DFT results

Formula & Symmetry & System & Method & Remark & Result \\
\hline
EuGa & C2/m & (100) surface, ending in Eu over Eu and 2 Ga & r²SCAN & - & surface energy 0.8 J/m2 \\
SrCu3O4 & P4/mmm & (100) surface, ending in half a plane of SrCu over 2 O & r²SCAN & - & work function 2.4 eV \\
HfSnS₃ & Pnma & Sb(Sn) defect, defect formation energy minimized over growth conditions & r²SCAN+rVV10 with HSE06 band edges & further charges may be stable & formation energy with Fermi level in mid gap 0.17 eV \\
Rh2S3 & Pbcn & (010) surface, ending in S over 2 S & r²SCAN & - & filled surface states above valence top 0.14 eV; empty surface states below conduction bottom 0.17 eV; tensile surface stress averaged over directions 1.2 N/m \\
Ca3Ga2P4 & C2/c & (10-1) surface, ending in Ga over CaP, from the bulk band edges & HSE & - & ionization potential 4.0 eV \\
zinc-blende AlAs & F-43m & O on As's site & r²SCAN with HSE06 band edges & - & emission width at 300 K (electron capture at charge +1) 0.43 eV \\
Bi₂W₂O₉ & Pbcn & V(O) defect, Wyckoff 8d, x = 0.25, y = 0.01, z = 0.41 & HSE & further charges may be stable & transition level above valence band (+2/0) 2.81 eV; transition level below conduction band (+2/0) 0.75 eV \\
Y₂WO₆ & P2₁2₁2₁ & (001)-oriented surface, 2 O termination above O, from the bulk band edges & r²SCAN & - & electron affinity 4.5 eV \\
MgCd3O4 & Pmmm & In on Cd's site, site 2t at 0.5 0.5 0.24, in the growth that favours it most & r²SCAN with HSE06 band edges & further charges may be stable; Its formation energy is below zero at every Fermi level, so either the crystal takes up this defect in bulk, or a competing phase that would limit it isn't listed & formation energy with Fermi level at valence band top (charge +1) -2.12 eV; formation energy with Fermi level at valence band top (charge 0) -0.83 eV \\
PtS & P4₂/mmc & (001)-oriented surface, half a plane of Pt termination above S, from the bulk band edges & r²SCAN & - & ionization potential 6.0 eV \\
C₉H₁₀AgNO₂ & P2₁ & (011)-oriented surface, H termination above H, half a plane of H and C₂H, from the bulk band edges & r²SCAN+rVV10 & - & ionization potential 5.5 eV \\
NdBi2O4I & P4/mmm & Sn on Bi's site & r²SCAN with HSE06 band edges & - & zero phonon line (hole capture at charge -1) 1.28 eV; relaxation energy (hole capture at charge -1) 0.69 eV; mean phonon energy (hole capture at charge -1) 40 meV; lower bound on the Huang Rhys factor (hole capture at charge -1) 17.3; classical barrier to nonradiative capture (hole capture at charge -1) 0.12 eV; emission peak if radiative (hole capture at charge -1) 0.58 eV \\
In₃AlP₄ & P4̄3m & (210)-oriented surface, P termination above 2 In, from the bulk band edges & r²SCAN & - & ionization potential 5.0 eV \\
SnTe₅ & C2/m & - & r²SCAN+rVV10 & - & formation energy 0.0 eV/atom \\
Sm₂O₂Se & P3̄m1 & (011̄1)-oriented surface, O termination above Sm, from the bulk band edges & HSE & 4f levels left out & ionization potential 5.4 eV \\
perovskite LaTmO₃ & - & Zr(La) defect & r²SCAN with HSE06 band edges & - & emission width at 300 K (hole capture at charge 0) 0.67 eV \\
fischesserite Ag₃AuSe₂ & - & Auᵢ defect & r²SCAN with HSE06 band edges & - & transition level above valence band (+1/0) 0.88 eV; transition level below conduction band (+1/0) 0.01 eV \\
CrB-type ZrPt & - & (021)-oriented surface, Pt termination above Zr & r²SCAN & - & outer atoms move out from slab middle (Pt) -0.24 Å \\
Al₄C₂SeS & I4̄ & - & r²SCAN & - & formation energy -0.6 eV/atom \\
Sm2CoScO6 & P21/c & Zr on Sc's site, in the growth that favours it most & r²SCAN with HSE06 band edges & further charges may be stable & formation energy with Fermi level in mid gap 0.25 eV \\
AcBi₃S₆ & P2₁/m & Ac(Bi) defect, site 2e, (x, y, z) = (0.81, 0.25, 0.52), μ limit with the lowest defect E_form & r²SCAN+rVV10 with HSE06 band edges & further charges may be stable & formation energy with Fermi level at valence band top (charge +2) -0.12 eV; formation energy with Fermi level at valence band top (charge 0) -0.07 eV \\
InSBr & P3m1 & - & r²SCAN+rVV10 & - & exfoliation energy 14.2 meV/Å²; exfoliation energy 60 meV/atom; layer step in vacuum level 0.35 eV; layer thickness between outermost nuclei 3.04 Å \\
Y₅Cu₃ & P4/mmm & (101)-oriented surface, Cu termination above Y and, on the other side, Cu termination above Cu & r²SCAN & - & mean surface energy 1.33 J/m²; mean tensile surface stress averaged over directions 0.5 N/m \\
alpha-Mg₂V₂O₇ & P2₁/c & v(O) defect, site 4e, (x, y, z) = (0.25, 0.14, 0.68), μ limit with the lowest defect E_form & r²SCAN with HSE06 band edges & further charges may be stable & formation energy with Fermi level in mid gap 1.55 eV \\
SrO₃ & Aea2 & Cl(O) defect, Wyckoff 8b, (x, y, z) = (0.12, 0.14, 0.62) & r²SCAN with HSE06 band edges & further charges may be stable & zero phonon line (electron capture at charge 0) 2.49 eV; relaxation energy (electron capture at charge 0) 1.23 eV; mean phonon energy (electron capture at charge 0) 81 meV; lower bound on the Huang Rhys factor (electron capture at charge 0) 15.2; classical barrier to nonradiative capture (electron capture at charge 0) 0.32 eV; emission peak if radiative (electron capture at charge 0) 1.26 eV \\
Sn₃GeO₈ & Immm & Sb(Sn) defect, Wyck. 2a, frac. coords. 0 0 0 & r²SCAN with HSE06 band edges & - & transition level above valence band (+1/0) 2.85 eV; transition level below conduction band (+1/0) 0.02 eV \\
C & Fd3̄m & O(C)-S(C) complex & HSE & O_C–S_C(0) has rearranged away from the named sites & net spin moment (charge 0) 0 μB \\
Cu₂GaCrO₄ & P3̄m1 & (011̄1)-oriented surface, half a plane of Cr termination above O & r²SCAN+U & - & outer atoms move out from slab middle (Cr) -0.33 Å \\
monoclinic HfO2 & P21/c & Al on Hf's site next to Sn on Hf's site & r²SCAN & - & binding energy (positive if they attract) (Al_Hf(0) + Sn_Hf(0) → Al_Hf–Sn_Hf(0)) 0.05 eV; binding energy (positive if they attract) (Al_Hf(-1) + Sn_Hf(0) → Al_Hf–Sn_Hf(-1)) 0.09 eV; binding energy (positive if they attract) (Al_Hf(-1) + Sn_Hf(-2) → Al_Hf–Sn_Hf(-3)) 0.23 eV \\
RbLiHfS₃ & Cmcm & Co(Hf) defect & r²SCAN with HSE06 band edges & - & unpaired electrons (charge +1) 2; unpaired electrons (charge 0) 3; unpaired electrons (charge -1) 2; unpaired electrons (charge -2) 3; unpaired electrons (charge -3) 2 \\
V₃SeTe₃ & C2/m & random solid solution & r²SCAN & - & mean nearest neighbour distances (V–Se) 2.63 Å; mean nearest neighbour distances (V–Te) 2.78 Å \\
Ge(SeO₃)₂ & Pa3̄ & S(O) defect & r²SCAN with HSE06 band edges & further charges may be stable & unpaired electrons (charge +4) 0.00; unpaired electrons (charge +2) 0.00; unpaired electrons (charge +1) 1; unpaired electrons (charge 0) 0.00; unpaired electrons (charge -1) 1; unpaired electrons (charge -2) 0.00 \\